| Compound | Space group | Method | Result |
|---|---|---|---|
| Hf3V3C2N4 | P3m1 | N12 | electronic density of states near the Fermi level (within about 0.4 eV) 0.540 states/eV per atom |
| ZrTaW2Ge2 | P4mm | LAK | electronic density of states near the Fermi level (within about 0.2 eV) 0.632 states/eV per atom |